Simulation summary

We ran r2SCAN on a neutral Zn-on-Pt antisite in SrMgPt2Zn (space group I-4m2) (25-atom cell, from the pure elements) and found that its defect formation energy is 1.51 eV.
We ran PET-OMAD-S (machine-learned potential) on SrRh2Bi2 (010) (space group P2_1/m) (film thickness 4.7 Å) and found that its surface energy is 0.57 J/m2.
We ran PBEsol on Al4PAsSb2 (space group P3m1) (remark: without LO-TO splitting) and found that its top optical phonon is 412 cm-1.
We ran r2SCAN on C14 Mg2Lu (10-10) (film thickness 15.4 Å) and found that its density of states within about 0.2 eV of the Fermi level is 0.864 states/eV per atom.